Computed values

According to TASK, Si on C's site near the interface of SiO2 on the polar faces of 4H-SiC (6.4 Å into the 4H-SiC from interface 1, the Si face, (0001), of 4H-SiC against SiO2, at a site bonded to 4 Si) (remark: one site in one model; the same calculation in HSE06 missed its lab check) has an ε(+1/0) − E_VBM, 4H-SiC of 0.10 eV.